DFT results

formula & symmetry & system & method & remark & engineering shear strain γ at the ideal shear strength [%] \\
\hline
hexagonal BN (boron nitride) & P6$_3$mc, No. 186 & wurtzite phase, under pure shear stress on the (0001) plane in the [1$\bar{1}$00] direction & r2SCAN & not checked against measurements; in r2SCAN an instability sets in before the peak & 31.5 \\
hexagonal WSe$_2$ (tungsten diselenide) & P6$_3$/mmc, No. 194 & 2H, relaxed (pure) shear in the (10$\bar{1}$0)[$\bar{1}$2$\bar{1}$0] system & r2SCAN+rVV10 & not checked against measurements & 21 \\